Computed values

| crystal | space group | system | functional | remark | calculated VBM–CBM gap [eV] |
|---|---|---|---|---|---|
| MnTa2NbO8 | Imm2, #44 | - | optB88-vdW | not the ground state | 0.0 |
| Hf2ZrSe6 | P-3m1, #164 | under biaxial strain of -2.4% in the (0001) plane | PBE0 | doubtful: the step to a band edge, which was taken from another method's bands, may not hold here | 1.1 |
| boron orthophosphate (BPO4) | P1, #1 | - | PBE+D3(BJ) | - | 5.4 |
| HCdOBr | P63mc, #186 | - | GW (G0W0@PBE) | - | 3.3 |